Calculated properties

| compound | symmetry | functional | result |
|---|---|---|---|
| In6N5P | P31m | GGA-PBEsol | shear modulus (Hill average) 47.49 GPa; Young's modulus (Hill average) 125.7 GPa; elastic constant C11 186.4 GPa; elastic constant C12 91.38 GPa; elastic constant C13 76.73 GPa; elastic constant C33 204.7 GPa |
| In5P4As | Imm2 | GFN1-xTB (tight binding) | shear modulus (Hill average) 23.24 GPa; Young's modulus (Hill average) 62.25 GPa; Poisson's ratio (Hill average) 0.339; Vickers hardness (empirical estimate) 3.510 GPa; longitudinal speed of sound in a polycrystal 4.471 km/s; transverse speed of sound in a polycrystal 2.206 km/s |
| CaCsCO3F | P-6m2 | GGA-PBEsol | shear modulus (Hill average) 20.70 GPa; Young's modulus (Hill average) 54.99 GPa; elastic constant C11 82.26 GPa; elastic constant C12 35.93 GPa; elastic constant C13 39.24 GPa |
| InCaP | P3m1 | PET-OMat-S (machine-learned potential) | shear modulus (Hill average) 24.10 GPa; Young's modulus (Hill average) 60.16 GPa; elastic constant C11 86.76 GPa; elastic constant C12 23.12 GPa; elastic constant C13 21.85 GPa; elastic constant C33 57.78 GPa |